Calculated properties

| Crystal | System | Theory | Density of states within about 0.4 eV of the Fermi level [states/eV per atom] | Spin polarisation near the Fermi level [%] | Largest spin moment on one atom [μB] |
|---|---|---|---|---|---|
| L12-ordered CrPt3 | Cu incorporated on the Cr sublattice, 1/8 substitution | DFT-r2SCAN | 1.086 | 43.96 | 3.145 |